crystal  symmetry  case  functional  result
Rb4Cu2HgO4  P21/c  -  r2SCAN+U  modulus of elasticity in shear 7 GPa; Young's modulus 19 GPa
CaNiCo2O6  R-3  temperature: 300  Boltzmann equation in r2SCAN+rVV10  average lattice thermal conductivity at 300 K (r2SCAN+rVV10) 34.7 W/(m·K); lowest principal lattice thermal conductivity at 300 K from the phonon Boltzmann equation with r2SCAN force constants 9.17 W/(m·K); highest-to-lowest directional ratio of lattice thermal conductivity κ_l at 300 K obtained by solving the BTE with r2SCAN force constants 5.17; r2SCAN Boltzmann-equation mean phonon linewidth relative to frequency at 300 K 0.46 %; r2SCAN BTE coherent share of κ_lat at 300 K 0.65 %
Y3BiAl2O9  P21/c  -  DFT (r2SCAN)  ρ 5.34 g/cm3; cohesive energy E_c 6.40 eV/atom
GaAl3Te6  Pm  gap: HSE06, wavelength: 589, thickness: 500  r2SCAN with independent particles and HSE06's gap, at long wavelengths  static refractive index in the independent-particle approximation 2.72; zero-frequency birefringence at the independent-particle level 0.078
Ag2Cr3Hf4Si3O24  R32  -  DFT (r2SCAN)  modulus of elasticity in shear 33 GPa; Young's modulus 89 GPa
Li2Zn4O5  I-4  -  hybrid DFT (HSE06)  calculated energy gap 3.3 eV
Y4HfN3Cl4  R-3m  -  r2SCAN+D4  net magnetization 0.0 Bohr magnetons per atom
Sc4ZrP5  Immm  -  DFT (r2SCAN)  net magnetization 0.0 Bohr magnetons per atom